When AgZrZnSn (space group Pmmm) is calculated with PET-MAD-S 1.6 (machine-learned potential), the formation energy per atom is -0.30 eV/atom.

When MoGeSi (space group Fdd2) is calculated with DFT (PBEsol), the formation energy per atom is -0.31 eV/atom.

When TiNbWRu (space group Pmmm) is calculated with r2SCAN meta-GGA, the formation energy per atom is -0.31 eV/atom.

We ran r2SCAN meta-GGA on PbSnS$_2$ (space group R-3m) and found that its formation energy per atom is -0.55 eV/atom.